DFT results

* rock salt magnesia, Pt substituting for Mg, minimum-energy configuration at every charge state: DD-r2SCAN (remark: the supercell may bias an open shell's anisotropy; not checked against measurements) triply degenerate eigenvalue of the elastic dipole tensor (q = 0, > 0 for dilatation of the crystal) 8.5 eV
* V_O defect in the interface region of HfO$_{2}$ on Si(001), amorphous HfO$_{2}$ side, 3.8 Å from Si/HfO$_{2}$ interface 1 at the upper Si(001) face, site coordinated to 4 Hf: HISS (remark: one site in one model; one charge is only metastable; the same calculation in HSE06 missed its lab check) ε(+1/0) − E$_{VBM}$, Si 2.12 eV
* amorphous Ga-Zn oxide (Ga:Zn = 1:2), O atom (bonded to 2 Ga and 2 Zn at 1.84 to 2.42 Å), defect-free, quenched sample 1: DFT-r2SCAN (remark: such values missed their lab check; a learned potential made the glass) ¹⁷O quadrupolar coupling constant C_Q 4.61 MHz, asymmetry η$_{Q}$ of the quadrupole coupling tensor 0.50
* (Sc_Al, O_N) defect pair at the 180° domain wall parallel to (10$\bar{1}$0) in hexagonal wurtzite AlN, IDB*, zigzag orientation, q = +1, defect components at r$_{1}$ = (0.333, 0.667, 0) and r$_{2}$ = (-0.333, 0.333, 0) (non-polar parent cell), wall cross-section 93 Å² per defect: r2SCAN+rVV10 (remark: not checked against measurements; uncorrected for its images' field, which can attract the wall) defect-to-DW binding energy (positive means attraction) 0.206 eV, magnitude of the energy change of the defect from one domain to the other 0.000 eV
* a-Ga-Zn-O (cation ratio Ga:Zn = 1:5), Zn atom (bonded to 4 O; 3.68 Å from the defect) at interstitial H (charge -1; as H on metal; nearest metals Zn at 1.6 Å, Zn at 1.8 Å, Zn at 1.9 Å, Zn at 3.3 Å and Zn at 3.4 Å): DFT-r2SCAN (remark: such values missed their lab check; a learned potential made the glass; usually not the lowest form at this charge) ⁶⁷Zn quadrupolar coupling constant C_Q -17.3 MHz, asymmetry η$_{Q}$ of the quadrupole coupling tensor 0.84
* the reaction CH3N* → CH3* + N* on N-terminated ε-TaN(10-11): RPBE//rev-vdW-DF2 (remark: not checked against measurements) ΔE$_{r}$ (each adsorbed species calculated separately) -0.34 eV
* amorphous Al$_{2}$O$_{3}$ with 7.2 OH/nm², reaction OH* + Hhfac → hfac* + H2O (Hhfac = hexafluoroacetylacetone (enol)), surface cell area 1.11 nm², p = 10 Pa: transition-state theory on rev-vdW-DF2//r2SCAN+rVV10 (remark: this method missed its lab check on sticking probabilities; no saddle was found; one patch of a glass that a learned potential made; the slab has a lower form; with estimated vibrations) log10 of the site-normalised net rate (s⁻¹) at 150 °C, parallel reactions not considered -0.6, log10 of the site-normalised net rate (s⁻¹) at 250 °C, parallel reactions not considered -0.2, log10 of the site-normalised net rate (s⁻¹) at 350 °C, parallel reactions not considered 0.1, log10 of the site-normalised net rate (s⁻¹) at 450 °C, parallel reactions not considered 0.3
* CNH* dissociation to CN* + H* at the (111) surface of molybdenum: RPBE//rev-vdW-DF2 activation energy from the adsorbed reactant 0.96 eV
* vapor-phase ligand metathesis of MoI$_{4}$ with BH$_{3}$ giving MoHI$_{3}$ and BH$_{2}$I: collision-limit rate theory on PBE0-D3(BJ)//ωB97X-D3(BJ) (remark: not checked against measurements; no saddle was found, and the real rate may be far lower) log10 of an upper bound on the high-pressure-limit rate coefficient in cm³ molecule⁻¹ s⁻¹ at 100 °C -15.2, log10 of an upper bound on the high-pressure-limit rate coefficient in cm³ molecule⁻¹ s⁻¹ at 200 °C -13.4, log10 of an upper bound on the high-pressure-limit rate coefficient in cm³ molecule⁻¹ s⁻¹ at 300 °C -12.2, log10 of an upper bound on the high-pressure-limit rate coefficient in cm³ molecule⁻¹ s⁻¹ at 400 °C -11.4
* gaseous MoO2(OH), name: hydroxodioxomolybdenum: ωB97M-V without VV10//ωB97X-D3(BJ) (remark: not checked against measurements) orientationally averaged static electronic polarizability 7.20 Å3
* dissociative (e,2e) reaction of gas-phase CFClI$_{2}$ leading to neutral CClI$_{2}$ and the F⁺ ion: ωB97M-V//ωB97X-D3(BJ) thermodynamic threshold energy at 0 K 21.80 eV
* displacement of H$_{2}$O from [Cr(NH$_{3}$)$_{3}$(H$_{2}$O)$_{3}$]³⁺ by NH$_{3}$ to form [Cr(NH$_{3}$)$_{4}$(H$_{2}$O)$_{2}$]³⁺ in aqueous solution: ωB97M-V/C-PCM//B3LYP-D4 with no outer waters (remark: the same calculation in ωB97M-V/SMD missed its lab check) log10 of the complex formation constant at 25 °C 7.0
* protolytic elimination of HCl from IrCl(CO)$_{3}$ + HCOOH to form Ir(HCOO)(CO)$_{3}$ in the gas phase: ωB97X-D3(BJ) newly formed Ir–O bond distance in product 1 2.04 Å, Mayer bond order of the first product's new iridium–oxygen bond 0.55, net atomic charge of Ir in the first product by Hirshfeld partitioning 0.06 e, d(H–Cl) of the new bond in the second product 1.28 Å, MBO(H–Cl) for the new bond in the second product 0.99
* amorphous SiO$_{2}$ with 4.1 OH/nm², reaction [C2H2N3]* + HfCl4 → Cl* + [C2H2N3]HfCl3 at a full inhibitor layer of 1,2,4-triazole (bound by triazole + OH* → C2H2N3* + H2O; 3.4 per nm²), surface cell area 1.45 nm², p = 10 Pa: transition-state theory on rev-vdW-DF2//r2SCAN+rVV10 (remark: not checked against measurements; an unconfirmed saddle; one patch of a glass that a learned potential made; the slab has a lower form; with estimated vibrations) log10 of the site-normalised net rate (s⁻¹) at 150 °C, parallel reactions not considered -8.4, log10 of the site-normalised net rate (s⁻¹) at 250 °C, parallel reactions not considered -5.2, log10 of the site-normalised net rate (s⁻¹) at 350 °C, parallel reactions not considered -4.5
* solid Ga2(C7H13N2)2(Me)4 (C7H13N2 has SMILES CC(C)[N-]C1=NCCC1), molecular crystal, sp. gr. P21/c, Z(primitive) = 2, assumed isotypic with the Al analogue: rev-vdW-DF2 mean bond length ⟨d(Ga–N)⟩ 2.007 Å, mean bond length ⟨d(Ga–C)⟩ 1.996 Å, shortest intermolecular carbon–hydrogen contact distance 2.83 Å, intermolecular d$_{min}$(H···H) 2.34 Å, intermolecular d$_{min}$(C···C) 3.63 Å, shortest intermolecular gallium–carbon contact distance 4.33 Å
* a-In–Ga–Zn–O with cation ratio In:Ga:Zn = 4:2:3, Zn atom (neighbours O at 1.99, 2.00, 2.04 and 2.06 Å; nearest metal Zn at 3.05 Å; 3.54 Å from the defect) at interstitial H (charge +1; as a hydroxyl; nearest metals Zn at 2.5 Å, In at 2.6 Å, Ga at 2.6 Å, In at 3.3 Å and Ga at 3.4 Å): DFT-r2SCAN (remark: not checked against measurements; a learned potential made the glass; includes a lasting rearrangement of the glass; without the cell's charged background, about 0.2 eV higher per unit of positive charge; with the core hole its sign may differ) initial-state Zn 1s core-level binding energy shift relative to the Zn average in the defect-free film 0.06 eV, ΔE$_{B}$(Zn 1s, initial state) with respect to the same site in the defect-free cell -0.15 eV